Computed values

formula & symmetry & case & theory & result \\
\hline
Sc3S2 & #166 & neutral vacancy on the S sublattice, 35-atom simulation cell & r2SCAN & mean outward shift of the defect site's first shell of neighbours -0.030 Å; largest shift of a host atom 0.081 Å \\
Ba3SrPt & #166 & Sr-site La, 1 in every 7 substituted & HSE06 & substitution energy 1.1 eV \\
InGa3N2Sb2 & #5 & - & PBEsol & bulk modulus 89 GPa \\
Au2Al & - & (110) film, about 10 Å thick, with Cu for the outermost Au & LDA & density of states within about 0.2 eV of the Fermi level 0.259 states/eV per atom \\
La8Bi3Te4Se & #166 & Bi-site Mo, 1 in every 6 substituted & HSE06 & substitution energy 4.3 eV \\
CoAlF6 & R-3 & (10-10) surface, 7.2 Å film & LDA & largest spin moment on one atom 3.036 μB \\
Ir3Pt & #123 & neutral vacancy on the Pt sublattice, 48-atom simulation cell & LAK & density of states within about 0.4 eV of the Fermi level 0.996 states/eV per atom \\
CdIn2GeAs4 & I-42m & (100) surface, 6.0 Å film & PBEsol & electron affinity 4.4 eV \\